Calculated properties

B2GP-PLYP-D3(BJ)//ωB97X-D3(BJ) predicts that the gas-phase dissociative electron attachment e⁻ + InMe3(PH3) → InMe2(PH3) + CH3⁻ (remark: not checked against measurements) has a 0 K thermochemical threshold energy of 2.77 eV.
r²SCAN-D4//ωB97X-D3(BJ) gives the gas-phase dissociative electron attachment e⁻ + MgH(NMe2) → MgH + NMe2⁻ (remark: not checked against measurements) a 0 K thermochemical threshold energy of 2.22 eV.
CCSD(T)//ωB97X-D3(BJ) predicts that the gas-phase dissociative ionization e⁻ + iPrCpH → C7H9⁺ (SMILES C[CH]C1=CC=CC1) + CH3 + 2 e⁻ (parent molecule: 1-isopropylcyclopentadiene) has a 0 K thermochemical threshold energy of 9.55 eV.
PBE0-D3(BJ)//ωB97X-D3(BJ) gives the gas-phase dissociative ionization e⁻ + MoO2ClBr → MoO2Br⁺ + Cl + 2 e⁻ (remark: not checked against measurements) a 0 K thermochemical threshold energy of 13.41 eV.
CCSD(T)//ωB97X-D3(BJ) gives the gas-phase dissociative ionization e⁻ + Zn(SMe)2 → Zn(SMe) + SMe⁺ + 2 e⁻ (remark: not checked against measurements) a 0 K thermochemical threshold energy of 12.60 eV.
PBE0-D3(BJ)//ωB97X-D3(BJ) gives e + AlH₃(THF) → AlH₃⁻ + THF (dissociative attachment, gas phase) (thf: tetrahydrofuran) (remark: not checked against measurements) a 0 K thermochemical threshold energy of 0.55 eV.
PBE0-D3(BJ)//ωB97X-D3(BJ) gives the electron-attachment-induced cleavage of vapor-phase WH₂Cl₂ into neutral WH₂Cl and the atomic chlorine anion (remark: not checked against measurements) a 0 K thermochemical threshold energy of 0.92 eV.
CCSD(T)//ωB97X-D3(BJ) predicts that the gas-phase ion-pair formation e⁻ + ZrMe → Zr⁺ + CH3⁻ + e⁻ (remark: not checked against measurements; a ground state's spin is unsure; spin-contaminated; an atom's spin-orbit lowering may be too small) has a 0 K thermochemical threshold energy of 9.14 eV.
r²SCAN-D4//ωB97X-D3(BJ) predicts that the gas-phase ion-pair formation e⁻ + AcOtBu → (CH3)3COCO⁺ (as loosely held pieces) + CH3⁻ + e⁻ (parent molecule: tert-butyl acetate) (remark: not checked against measurements) has a 0 K thermochemical threshold energy of 9.40 eV.
PBE0-D3(BJ)//ωB97X-D3(BJ) predicts that the gas-phase dissociative electron attachment e⁻ + HfCp2(OMe) → HfCp(OMe) + Cp⁻ (remark: not checked against measurements) has a 0 K thermochemical threshold energy of 2.63 eV.
r²SCAN-D4//ωB97X-D3(BJ) predicts that the electron-induced ion-pair dissociation of gaseous ZnCl₂(CO) into CO⁺ and ZnCl₂⁻ (remark: not checked against measurements) has a 0 K thermochemical threshold energy of 12.82 eV.
CCSD(T)//ωB97X-D3(BJ) gives the gas-phase dissociative electron attachment e⁻ + Ga(OiPr) → Ga⁻ + OiPr (remark: not checked against measurements; an atom's spin-orbit lowering may be too small) a 0 K thermochemical threshold energy of 3.98 eV.
r²SCAN-D4//ωB97X-D3(BJ) predicts that the formation of the HfCl₂⁺/I⁻ ion pair in electron collisions with free HfCl₂I molecules (remark: not checked against measurements) has a 0 K thermochemical threshold energy of 8.22 eV.
ωB97M-V//ωB97X-D3(BJ) gives the gas-phase dissociative ionization e⁻ + PMe2 → PMe⁺ + CH3 + 2 e⁻ (remark: not checked against measurements) a 0 K thermochemical threshold energy of 11.62 eV.
r²SCAN-D4//ωB97X-D3(BJ) gives the gas-phase dissociative electron attachment e⁻ + TaMeCl3 → TaCl3⁻ + CH3 (remark: not checked against measurements; a ground state's spin is unsure) a 0 K thermochemical threshold energy of 1.44 eV.
B2GP-PLYP-D3(BJ)//ωB97X-D3(BJ) predicts that the gas-phase ion-pair formation e⁻ + GeMe3(SiMe3) → GeMe3⁻ + SiMe3⁺ + e⁻ (remark: not checked against measurements) has a 0 K thermochemical threshold energy of 8.28 eV.
PBE0-D3(BJ)//ωB97X-D3(BJ) gives the gas-phase dissociative ionization e⁻ + Et2S2 → CH3CH2SSCH2 + CH3⁺ + 2 e⁻ (parent molecule: diethyl disulfide) (remark: not checked against measurements) a 0 K thermochemical threshold energy of 13.47 eV.
PBE0-D3(BJ)//ωB97X-D3(BJ) predicts that the formation of the IrF₂⁺/O⁻ ion pair in electron collisions with free IrOF₂ molecules (remark: not checked against measurements) has a 0 K thermochemical threshold energy of 13.20 eV.
B2GP-PLYP-D3(BJ)//ωB97X-D3(BJ) predicts that the gas-phase EI fragmentation SiF₃(NH₂) + e⁻ → [SiF₂(NH₂)]⁺ + F + 2e⁻ (remark: not checked against measurements) has a 0 K thermochemical threshold energy of 14.49 eV.
PBE0-D3(BJ)//ωB97X-D3(BJ) gives the gas-phase dissociative electron attachment e⁻ + Mo(MeCp)(CO)2(NO) → Mo(MeCp)(CO)2⁻ + NO (remark: not checked against measurements) a 0 K thermochemical threshold energy of 1.90 eV.
PBE0-D3(BJ)//ωB97X-D3(BJ) gives the formation of the TiBr₂⁺/O⁻ ion pair in electron collisions with free TiOBr₂ molecules (remark: not checked against measurements) a 0 K thermochemical threshold energy of 12.88 eV.
ωB97M-V//ωB97X-D3(BJ) gives the gas-phase dissociative ionization e⁻ + Mn(MeCp) → Mn + MeCp⁺ + 2 e⁻ (remark: not checked against measurements; unsure, as CCSD(T) disagrees; a ground state's spin is unsure) a 0 K thermochemical threshold energy of 10.07 eV.
ωB97M-V//ωB97X-D3(BJ) gives the gas-phase dissociative electron attachment e⁻ + MgH(NHMe) → MgH + NHMe⁻ (remark: not checked against measurements) a 0 K thermochemical threshold energy of 2.86 eV.
r²SCAN-D4//ωB97X-D3(BJ) gives the gas-phase ion-pair formation e⁻ + BMe2(OSiMe3) → BMe2⁺ + OSiMe3⁻ + e⁻ (remark: not checked against measurements) a 0 K thermochemical threshold energy of 9.41 eV.